[AM05] Al2CLa6O (Fm-3m, #225) (remark: doubtful: it includes the strain energy of another functional's geometry): energy of mixing from La3AlC and La3AlO in the Pm-3m structure = -35.87 meV/atom